DFT results

Within r²SCAN, ScZrRh6 [P63/mmc] is found to have a real part ε_1 of the complex permittivity for 633 nm light of -9.7 and an imaginary relative permittivity (2nk) at 633 nm of 23.
Within r²SCAN, SnTi₃O [Cmcm] is found to have an interband ε_2 at 3 eV of 13 and an interband ε_2 at 5 eV of 8.1.
Within r²SCAN, Co₄LaB [P6/mmm] is found to have a theoretical density of 8.20 g/cc.
Ir₂La₃ [R3̄] was studied in r²SCAN, where its plasma energy equals 2.08 eV, its Fermi-surface rms average of v_F equals 2.32 ×10⁵ m/s, its resistivity–mean free path product (ρλ) equals 29.1 ×10⁻¹⁶ Ω m², its smallest intraband plasma frequency equals 2.05 eV, its plasma frequency along the direction where it is highest equals 2.10 eV and its ρλ product along the best axis equals 28.7 ×10⁻¹⁶ Ω m².
NpMnSr₂O₆ [P2₁/c] was studied in r²SCAN+U, where its site-resolved magnetic moment (Mn) equals 4.10 Bohr magnetons and its site-resolved magnetic moment (Np) equals 1.29 Bohr magnetons.
barium ditelluride [C2/c] was studied in r²SCAN+rVV10, where its energy separation between the two highest valence bands equals 0.15 eV.
AuCoO₂ [P6₃/mmc] was studied in r²SCAN+U, where its ΔE_f equals -0.86 eV/atom.
Within r²SCAN, Al₄Pt₄Th₃ [Immm] is found to have a plasma energy of 3.49 eV, a Fermi-surface rms average of v_F of 3.99 ×10⁵ m/s, a resistivity–mean free path product (ρλ) of 17.2 ×10⁻¹⁶ Ω m², a smallest intraband plasma frequency of 3.04 eV, a plasma frequency along the direction where it is highest of 4.17 eV and a ρλ product along the best axis of 12.5 ×10⁻¹⁶ Ω m².
Within r²SCAN+U, Mo₂MnFrO₈ [C2/m] is found to have a largest spin magnetic moment in an atom-centered sphere of 3.33 Bohr magnetons.
Au₂Y₃Ge₄ [C2/m] was studied in r²SCAN, where its d_NN(Ge–Ge) equals 2.45 angstrom, its first-neighbor distance r(Au–Ge) equals 2.48 angstrom and its first-neighbor distance r(Y–Ge) equals 3.02 angstrom.
Within r²SCAN, Pt₅Ti [Cmmm] is found to have a principal component of the electric field gradient at the titanium site of -1.05 ×10²¹ V/m², a quadrupole asymmetry parameter for titanium of 0.85, a magnitude of e²qQ/h at the Ti site of 6.29 MHz and a highest zero-field quadrupole resonance frequency of the Ti nuclei of 1.24 MHz.
LuCsP₂O₇ [P2₁/c] was studied in r²SCAN, where its principal component of the electric field gradient at the cesium site equals -6.68 ×10²¹ V/m², its quadrupole asymmetry parameter for cesium equals 0.52, its magnitude of e²qQ/h at the Cs site equals 0.554 MHz, its highest zero-field quadrupole resonance frequency of the Cs nuclei equals 0.115 MHz, its principal component of the electric field gradient at the lutetium site equals 5.41 ×10²¹ V/m² and its quadrupole asymmetry parameter for lutetium equals 0.22.
Within r²SCAN+rVV10, NpAuKSe₃ [Cmcm] is found to have a m_e* (DOS) of 6.8 m₀, an effective density of states at the conduction band edge at 300 K of 4.4e+20 per cm³, a CB1–CB2 separation within the CBM spin channel of 0.00 eV, a separation between E_c↑ and E_c↓ of 0.86 eV, a hole effective mass m_h* of 1.0 m₀ and a hole DOS mass m_dh of 1.9 m₀.
FeNa₂Cl₄ [Pbam] was studied in r²SCAN+U, where its cell volume per atom equals 22.0 A^3/atom.
Within r²SCAN, CoTi₃Hf₃As₂ [P6̄2m] is found to have an average Bader volume of Hf of 16.5 Å3, an average Bader volume of Ti of 11.9 Å3, an average Bader volume of Co of 20.5 Å3 and an average Bader volume of As of 23.4 Å3.
Ga₄Ir₂RuLa [R3̄m] was studied in r²SCAN, where its resistivity–mean free path product along the worst axis equals 41.8 ×10⁻¹⁶ Ω m².